BLYP run on SrZrPbO5 (P-1) (remark: doubtful: it includes the strain energy of another functional's geometry) finished: formation energy per atom = -2.4 eV/atom
MS-B86bl run on monoclinic FeTaTeSe2 (Pm) (remark: not the ground state; doubtful: it includes the strain energy of another functional's geometry) finished: formation energy per atom = -0.4 eV/atom
DFT-HSE06 run on tetragonal Pt2NiGa (P4/mmm) (remark: doubtful: the run may have ended in a false, metastable or unconverged electronic or spin state) finished: formation energy per atom = -0.6 eV/atom
SCAN+rVV10 run on rhombohedral SbInS3 (R3c) finished: formation energy per atom = -0.5 eV/atom
mBEEF run on orthorhombic Mo2NiRh (Pmm2) (remark: doubtful: it includes the strain energy of another functional's geometry) finished: formation energy per atom = -0.1 eV/atom
DFT-r2SCAN run on tetragonal Pt4GaSi (P4/mmm) finished: formation energy per atom = -0.7 eV/atom
PET-OMAD-S (machine-learned potential) run on orthorhombic ZrHf3CN3 (Amm2) finished: formation energy per atom = -1.8 eV/atom
DFT-r2SCAN run on Ga3N2P (I-4m2) finished: formation energy per atom = -0.4 eV/atom